Relaxed structures from a DFT study of interstitial C at the coincidence interface of NiAl(110) with N-terminated wurtzite AlN(000-1)

They can include metastable forms and reference structures, such as a clean host or a free molecule. Learned potentials proposed many of the starting structures, and made any amorphous part.

A slab (Al98CN44Ni54, net moment 6.8 μB), relaxed in r2SCAN with the first 38 atoms held:
197
Lattice="0 8.0993 0 -11.4542 0 0 0 0 35.66" pbc="T T F"
N -9.78 0.406 13.835
N -4.585 1.871 13.835
N -7.696 2.583 13.781
N -10.831 3.317 13.76
N -2.509 4.079 13.802
N -5.62 4.825 13.829
N -8.712 5.543 13.826
N -0.382 6.274 13.809
N -3.549 7.023 13.772
N -6.683 7.758 13.758
N -1.451 1.138 13.863
Al -2.155 5.847 14.304
Al -3.206 0.655 14.429
Al -6.334 1.389 14.372
Al -9.443 2.183 14.405
Al -10.458 5.036 14.375
Al -5.301 6.611 14.374
Al -1.115 2.923 14.454
Al -4.247 3.633 14.496
Al -7.349 4.309 14.469
Al -8.4 7.311 14.474
Al -0.059 8.02 14.504
Ni -9.267 3.592 16.743
Ni -6.362 7.704 16.664
Ni -3.523 7.71 16.779
Al -7.821 1.606 16.923
Al -4.938 1.633 16.898
Al -2.098 1.623 16.938
Ni -6.432 3.643 16.889
Ni -0.684 3.629 16.87
Ni -3.584 3.658 16.941
Ni -9.199 7.661 16.92
Al -10.706 1.596 16.952
Al -10.674 5.668 17.004
Al -7.819 5.661 16.959
Al -4.978 5.652 16.973
Al -2.094 5.662 17.019
Ni -0.631 7.693 16.954
N -6.326 1.444 6.546
N -4.243 3.665 6.54
N -10.491 5.133 6.516
N -0.078 8.073 6.5
N -3.202 0.723 6.623
N -9.449 2.194 6.63
N -1.124 2.918 6.631
N -7.366 4.394 6.619
N -2.156 5.873 6.639
N -5.283 6.605 6.553
N -8.406 7.347 6.626
Al -9.85 0.407 6.948
Al -1.403 1.104 6.947
Al -4.621 1.937 6.92
Al -5.57 4.858 6.919
Al -0.351 6.331 6.904
Al -6.606 7.797 6.928
Al -7.655 2.587 6.962
Al -10.818 3.434 6.966
Al -2.547 4.088 6.973
Al -8.8 5.559 6.952
Al -3.588 7.039 6.976
N -9.772 0.4 8.892
N -1.465 1.147 8.892
N -4.56 1.859 8.894
N -7.714 2.622 8.901
N -10.829 3.327 8.91
N -2.482 4.087 8.911
N -5.63 4.804 8.892
N -8.729 5.556 8.896
N -0.418 6.29 8.902
N -3.518 7.028 8.92
N -6.675 7.759 8.903
Al -3.198 0.696 9.441
Al -6.317 1.422 9.38
Al -9.447 2.153 9.433
Al -1.122 2.892 9.439
Al -4.247 3.627 9.395
Al -7.361 4.376 9.434
Al -10.489 5.109 9.389
Al -2.142 5.844 9.441
Al -5.292 6.57 9.381
Al -8.406 7.315 9.431
Al -0.08 8.052 9.394
N -6.322 1.446 11.326
N -9.449 2.172 11.346
N -4.25 3.654 11.337
N -10.48 5.123 11.338
N -5.29 6.594 11.326
N -8.425 7.333 11.349
N -0.082 8.081 11.344
N -3.198 0.718 11.365
N -1.13 2.911 11.353
N -7.366 4.388 11.355
N -2.156 5.861 11.37
Al -6.671 7.782 11.837
Al -9.792 0.419 11.903
Al -1.453 1.159 11.92
Al -4.584 1.901 11.886
Al -7.701 2.623 11.862
Al -10.831 3.359 11.855
Al -2.51 4.093 11.883
Al -5.62 4.838 11.889
Al -8.735 5.574 11.894
Al -0.396 6.315 11.871
Al -3.549 7.052 11.851
Ni -6.388 1.625 18.947
Al -10.672 3.625 18.89
Al -7.841 3.623 18.887
Al -4.979 3.638 18.93
Al -2.096 3.639 18.924
Al -10.669 7.681 18.943
Al -7.791 7.683 18.896
Al -4.976 7.696 18.856
Al -2.119 7.693 18.913
Ni -9.241 1.578 18.95
Ni -3.546 1.629 18.977
Ni -0.672 1.606 18.975
Ni -6.404 5.646 19.004
Ni -9.224 5.653 18.992
Ni -3.56 5.67 18.977
Ni -0.65 5.664 18.974
Ni -9.253 3.625 20.918
Ni -0.656 3.635 20.931
Ni -6.39 7.689 20.934
Ni -3.543 7.691 20.934
Al -10.684 1.61 20.966
Al -7.827 1.607 20.962
Al -4.967 1.612 20.962
Al -2.094 1.611 20.976
Ni -6.407 3.637 20.956
Ni -3.528 3.642 20.965
Al -10.679 5.658 20.985
Al -7.828 5.662 20.999
Al -4.968 5.666 20.988
Al -2.094 5.665 20.981
Ni -9.245 7.684 20.984
Ni -0.664 7.686 20.967
Ni -9.268 1.614 22.988
Ni -6.397 1.623 22.959
Ni -3.531 1.615 22.973
Ni -0.647 1.605 23.004
Al -10.684 3.644 22.976
Al -7.846 3.64 22.968
Al -4.969 3.636 22.972
Al -2.071 3.638 22.987
Ni -9.266 5.698 23.028
Ni -6.402 5.651 23.017
Ni -3.531 5.654 22.995
Ni -0.649 5.671 23.011
Al -10.682 7.692 23.009
Al -7.815 7.691 23.003
Al -4.971 7.681 22.986
Al -2.105 7.683 22.99
Al -7.814 1.583 24.973
Al -4.972 1.591 24.985
Al -2.104 1.6 24.972
Ni -9.24 3.634 24.974
Ni -6.422 3.617 24.988
Ni -3.547 3.628 24.971
Ni -0.622 3.63 25.04
Al -7.833 5.659 25.029
Al -4.988 5.65 25.03
Al -2.095 5.659 24.994
Ni -3.567 7.667 25.027
Ni -0.635 7.686 25.026
Al -10.667 1.643 25.074
Al -10.67 5.625 25.08
Ni -9.259 7.698 25.069
Ni -6.395 7.661 25.06
Al -2.126 3.633 26.95
Ni -9.153 1.497 27.003
Ni -6.378 1.58 26.975
Ni -3.535 1.574 26.971
Ni -0.731 1.625 26.981
Al -7.837 3.536 27.013
Al -4.951 3.616 26.964
Ni -0.684 5.637 27.014
Ni -9.21 5.689 27.041
Ni -3.543 5.668 26.999
Al -2.099 7.672 26.978
Ni -6.469 5.598 27.076
Al -7.802 7.644 27.134
Al -10.663 7.673 27.107
Al -5.035 7.654 27.13
Ni -10.542 3.624 27.174
C -9.26 2.801 28.39
Ni -0.863 3.673 28.847
Ni -6.211 3.696 28.895
Ni -3.521 3.655 28.909
Ni -3.469 7.704 28.911
Ni -0.764 7.739 28.908
Al -4.93 1.627 29.027
Al -10.797 1.676 28.977
Al -10.801 5.717 29.05
Al -4.928 5.68 29.082
Al -2.138 1.639 29.163
Al -2.126 5.7 29.164
Al -8.515 4.511 29.26

A slab (Al98CN44Ni54, net moment 6.8 μB), relaxed in r2SCAN with the first 38 atoms held:
197
Lattice="0 8.0993 0 -11.4542 0 0 0 0 35.66" pbc="T T F"
N -9.78 0.406 13.835
N -4.585 1.871 13.835
N -7.696 2.583 13.781
N -10.831 3.317 13.76
N -2.509 4.079 13.802
N -5.62 4.825 13.829
N -8.712 5.543 13.826
N -0.382 6.274 13.809
N -3.549 7.023 13.772
N -6.683 7.758 13.758
N -1.451 1.138 13.863
Al -2.155 5.847 14.304
Al -3.206 0.655 14.429
Al -6.334 1.389 14.372
Al -9.443 2.183 14.405
Al -10.458 5.036 14.375
Al -5.301 6.611 14.374
Al -1.115 2.923 14.454
Al -4.247 3.633 14.496
Al -7.349 4.309 14.469
Al -8.4 7.311 14.474
Al -0.059 8.02 14.504
Ni -9.267 3.592 16.743
Ni -6.362 7.704 16.664
Ni -3.523 7.71 16.779
Al -7.821 1.606 16.923
Al -4.938 1.633 16.898
Al -2.098 1.623 16.938
Ni -6.432 3.643 16.889
Ni -0.684 3.629 16.87
Ni -3.584 3.658 16.941
Ni -9.199 7.661 16.92
Al -10.706 1.596 16.952
Al -10.674 5.668 17.004
Al -7.819 5.661 16.959
Al -4.978 5.652 16.973
Al -2.094 5.662 17.019
Ni -0.631 7.693 16.954
N -6.326 1.444 6.546
N -4.243 3.665 6.54
N -10.491 5.133 6.515
N -0.078 8.073 6.5
N -3.202 0.723 6.624
N -9.449 2.194 6.629
N -1.124 2.918 6.631
N -7.366 4.394 6.619
N -2.156 5.873 6.639
N -5.283 6.605 6.553
N -8.406 7.347 6.626
Al -9.85 0.407 6.948
Al -1.402 1.105 6.947
Al -4.621 1.937 6.921
Al -5.57 4.858 6.919
Al -0.35 6.331 6.904
Al -6.606 7.797 6.928
Al -7.655 2.588 6.962
Al -10.818 3.434 6.965
Al -2.547 4.087 6.973
Al -8.801 5.559 6.953
Al -3.588 7.039 6.977
N -9.772 0.4 8.892
N -1.465 1.147 8.892
N -4.56 1.859 8.895
N -7.714 2.622 8.901
N -10.828 3.327 8.91
N -2.482 4.087 8.911
N -5.63 4.804 8.892
N -8.729 5.556 8.896
N -0.418 6.29 8.902
N -3.518 7.028 8.92
N -6.675 7.759 8.903
Al -3.197 0.696 9.441
Al -6.317 1.422 9.38
Al -9.447 2.153 9.433
Al -1.122 2.893 9.439
Al -4.247 3.627 9.395
Al -7.361 4.376 9.435
Al -10.489 5.109 9.389
Al -2.142 5.844 9.442
Al -5.292 6.57 9.381
Al -8.406 7.315 9.431
Al -0.08 8.052 9.394
N -6.322 1.446 11.326
N -9.449 2.172 11.346
N -4.25 3.654 11.337
N -10.48 5.123 11.338
N -5.29 6.594 11.326
N -8.425 7.333 11.349
N -0.082 8.081 11.344
N -3.198 0.718 11.366
N -1.13 2.911 11.353
N -7.366 4.388 11.355
N -2.156 5.861 11.37
Al -6.671 7.783 11.837
Al -9.792 0.419 11.903
Al -1.453 1.159 11.92
Al -4.584 1.901 11.886
Al -7.701 2.623 11.862
Al -10.831 3.36 11.855
Al -2.51 4.093 11.882
Al -5.62 4.839 11.889
Al -8.735 5.574 11.894
Al -0.396 6.315 11.871
Al -3.549 7.052 11.851
Ni -9.24 1.585 18.947
Ni -6.387 1.629 18.948
Al -10.67 3.628 18.892
Al -7.841 3.627 18.889
Al -4.979 3.639 18.93
Al -2.098 3.64 18.924
Al -10.67 7.684 18.942
Al -7.787 7.686 18.895
Al -4.975 7.697 18.856
Al -2.123 7.694 18.911
Ni -3.549 1.633 18.977
Ni -0.673 1.607 18.974
Ni -6.402 5.647 19.003
Ni -9.224 5.662 18.995
Ni -3.559 5.668 18.975
Ni -0.652 5.665 18.976
Ni -9.249 3.632 20.925
Ni -0.66 3.636 20.932
Ni -6.384 7.686 20.933
Ni -3.543 7.69 20.939
Al -10.683 1.611 20.96
Al -7.818 1.607 20.961
Al -4.966 1.61 20.967
Al -2.104 1.613 20.974
Ni -6.401 3.638 20.965
Ni -3.534 3.643 20.967
Al -10.683 5.659 20.983
Al -7.824 5.662 20.998
Al -4.962 5.669 20.987
Al -2.099 5.666 20.981
Ni -9.239 7.685 20.977
Ni -0.675 7.69 20.964
Ni -9.257 1.593 22.971
Ni -6.383 1.626 22.975
Ni -3.539 1.624 22.985
Ni -0.661 1.602 22.984
Al -10.683 3.635 22.974
Al -7.842 3.633 22.975
Al -4.968 3.637 22.986
Al -2.074 3.639 22.982
Ni -6.386 5.642 23.004
Ni -3.531 5.65 23.004
Ni -9.267 5.671 23.021
Ni -0.658 5.67 23.011
Al -10.687 7.683 22.986
Al -7.8 7.686 22.998
Al -4.966 7.687 23.001
Al -2.118 7.684 23
Al -10.681 1.643 25.006
Al -7.812 1.605 24.974
Al -4.973 1.615 25.026
Al -2.124 1.604 24.977
Ni -9.235 3.632 24.998
Ni -6.425 3.646 25.004
Ni -3.529 3.644 24.967
Ni -0.646 3.632 25.021
Al -7.821 5.668 25
Al -4.968 5.67 25.034
Al -2.101 5.676 25.016
Ni -9.263 7.684 25.013
Ni -0.631 7.684 25.009
Al -10.676 5.62 25.066
Ni -6.388 7.689 25.082
Ni -3.577 7.687 25.076
Ni -9.255 1.578 26.916
Ni -0.703 1.648 26.924
Ni -3.526 1.62 27.035
Ni -6.441 1.682 26.994
Al -4.944 3.652 26.96
Al -2.099 3.665 26.972
Ni -6.465 5.633 27.009
Ni -9.175 5.714 27.009
Ni -0.66 5.673 27.018
Al -2.064 7.698 26.981
Al -7.953 3.561 27.127
Ni -10.589 3.659 27.09
Ni -3.553 5.693 27.061
Al -10.633 7.692 27.09
Al -7.837 7.734 27.087
Al -5.039 7.712 27.167
Al -10.731 1.797 28.822
Ni -6.218 3.741 28.863
Ni -3.542 3.683 28.915
Ni -0.769 3.684 28.863
Ni -0.69 7.739 28.896
Al -10.652 5.56 28.977
Ni -3.251 7.733 29.021
Al -5.039 1.619 29.126
Al -2.06 1.702 29.143
Al -7.928 5.394 29.062
Al -2.045 5.663 29.155
Al -5.019 5.772 29.17
C -5.078 7.754 29.302

A slab (Al98CN44Ni54, net moment 6.8 μB), relaxed in r2SCAN with the first 38 atoms held:
197
Lattice="0 8.0993 0 -11.4542 0 0 0 0 35.66" pbc="T T F"
N -9.78 0.406 13.835
N -4.585 1.871 13.835
N -7.696 2.583 13.781
N -10.831 3.317 13.76
N -2.509 4.079 13.802
N -5.62 4.825 13.829
N -8.712 5.543 13.826
N -0.382 6.274 13.809
N -3.549 7.023 13.772
N -6.683 7.758 13.758
N -1.451 1.138 13.863
Al -2.155 5.847 14.304
Al -3.206 0.655 14.429
Al -6.334 1.389 14.372
Al -9.443 2.183 14.405
Al -10.458 5.036 14.375
Al -5.301 6.611 14.374
Al -1.115 2.923 14.454
Al -4.247 3.633 14.496
Al -7.349 4.309 14.469
Al -8.4 7.311 14.474
Al -0.059 8.02 14.504
Ni -9.267 3.592 16.743
Ni -6.362 7.704 16.664
Ni -3.523 7.71 16.779
Al -7.821 1.606 16.923
Al -4.938 1.633 16.898
Al -2.098 1.623 16.938
Ni -6.432 3.643 16.889
Ni -0.684 3.629 16.87
Ni -3.584 3.658 16.941
Ni -9.199 7.661 16.92
Al -10.706 1.596 16.952
Al -10.674 5.668 17.004
Al -7.819 5.661 16.959
Al -4.978 5.652 16.973
Al -2.094 5.662 17.019
Ni -0.631 7.693 16.954
N -6.326 1.444 6.546
N -4.243 3.665 6.54
N -10.491 5.133 6.515
N -0.078 8.073 6.5
N -3.202 0.723 6.624
N -9.449 2.194 6.629
N -1.124 2.918 6.631
N -7.366 4.394 6.619
N -2.156 5.873 6.64
N -5.283 6.606 6.553
N -8.406 7.347 6.626
Al -9.85 0.407 6.948
Al -1.402 1.105 6.947
Al -4.621 1.936 6.921
Al -5.57 4.859 6.919
Al -0.35 6.331 6.904
Al -6.606 7.797 6.928
Al -7.655 2.588 6.962
Al -10.818 3.434 6.965
Al -2.547 4.087 6.974
Al -8.801 5.559 6.952
Al -3.588 7.039 6.977
N -9.772 0.4 8.892
N -1.465 1.147 8.892
N -4.56 1.859 8.895
N -7.714 2.622 8.901
N -10.828 3.327 8.91
N -2.482 4.087 8.911
N -5.63 4.804 8.892
N -8.729 5.556 8.896
N -0.418 6.29 8.902
N -3.518 7.028 8.921
N -6.676 7.759 8.903
Al -3.197 0.696 9.441
Al -6.317 1.422 9.38
Al -9.447 2.153 9.433
Al -1.121 2.892 9.439
Al -4.247 3.627 9.395
Al -7.361 4.376 9.434
Al -10.489 5.109 9.389
Al -2.142 5.844 9.442
Al -5.292 6.57 9.38
Al -8.406 7.314 9.431
Al -0.08 8.052 9.394
N -6.322 1.446 11.326
N -9.449 2.172 11.346
N -4.25 3.654 11.337
N -10.48 5.123 11.338
N -5.29 6.594 11.326
N -8.425 7.332 11.349
N -0.082 8.081 11.344
N -3.198 0.718 11.366
N -1.13 2.911 11.353
N -7.366 4.388 11.355
N -2.156 5.861 11.37
Al -6.671 7.782 11.837
Al -9.792 0.419 11.903
Al -1.453 1.158 11.92
Al -4.584 1.901 11.886
Al -7.701 2.623 11.862
Al -10.831 3.359 11.854
Al -2.51 4.093 11.882
Al -5.62 4.839 11.889
Al -8.735 5.573 11.894
Al -0.396 6.315 11.872
Al -3.549 7.052 11.851
Al -10.671 3.627 18.891
Al -7.84 3.625 18.891
Al -4.98 3.637 18.932
Al -2.097 3.639 18.925
Al -10.669 7.685 18.942
Al -7.79 7.686 18.893
Al -4.976 7.697 18.853
Al -2.121 7.695 18.913
Ni -9.239 1.585 18.954
Ni -6.388 1.626 18.953
Ni -3.549 1.631 18.982
Ni -0.671 1.608 18.976
Ni -6.402 5.643 18.997
Ni -9.224 5.66 18.989
Ni -3.56 5.671 18.973
Ni -0.652 5.665 18.974
Ni -9.249 3.634 20.923
Ni -0.656 3.638 20.933
Ni -6.389 7.68 20.922
Ni -3.548 7.693 20.935
Al -10.678 1.612 20.968
Al -7.822 1.608 20.97
Al -4.973 1.612 20.972
Al -2.099 1.614 20.977
Ni -6.404 3.634 20.973
Ni -3.535 3.641 20.968
Al -10.681 5.662 20.978
Al -7.827 5.662 20.989
Al -4.962 5.665 20.979
Al -2.099 5.667 20.976
Ni -9.238 7.686 20.976
Ni -0.667 7.692 20.966
Ni -9.251 1.604 22.996
Ni -6.398 1.646 22.991
Ni -3.544 1.618 22.982
Ni -0.648 1.6 22.989
Al -10.679 3.637 22.98
Al -7.845 3.643 22.987
Al -4.97 3.646 22.997
Al -2.075 3.64 22.976
Ni -9.265 5.677 23.007
Ni -6.39 5.657 22.98
Ni -3.535 5.662 22.992
Ni -0.655 5.679 22.996
Al -10.67 7.691 23.002
Al -7.807 7.697 22.997
Al -4.978 7.694 22.991
Al -2.113 7.688 22.994
Al -10.678 1.644 25.032
Al -7.809 1.619 25.009
Al -4.984 1.624 25.012
Al -2.116 1.598 24.96
Ni -9.244 3.64 25.031
Ni -3.51 3.643 24.982
Ni -0.647 3.628 25.011
Ni -6.436 3.668 25.038
Al -10.692 5.628 25.038
Al -7.829 5.678 24.972
Al -4.969 5.672 25.015
Al -2.091 5.677 24.991
Ni -0.617 7.687 25.012
Ni -9.222 7.691 25.078
Ni -6.404 7.711 25.065
Ni -3.597 7.684 25.052
Ni -0.731 1.606 26.936
Ni -6.492 5.512 26.927
Ni -9.253 1.555 26.953
Ni -3.535 1.575 26.991
Ni -6.389 1.692 27.012
Al -2.083 3.642 26.967
Al -4.905 3.66 26.965
Ni -9.233 5.666 26.951
Ni -3.482 5.706 27.022
Ni -0.666 5.671 27.018
Al -2.065 7.688 26.967
Ni -10.633 3.622 27.087
Al -10.631 7.675 27.117
Al -7.995 3.543 27.213
Al -7.82 7.736 27.231
Al -5.083 7.668 27.186
C -6.508 6.865 28.472
Al -10.761 1.828 28.823
Ni -6.213 3.635 28.849
Ni -3.485 3.721 28.928
Ni -0.827 3.693 28.894
Al -10.629 5.472 28.936
Ni -3.377 7.747 28.896
Ni -0.71 7.742 28.903
Al -4.857 1.681 29.042
Al -7.833 5.521 29.098
Al -4.971 5.707 29.072
Al -2.092 1.666 29.172
Al -2.073 5.726 29.178
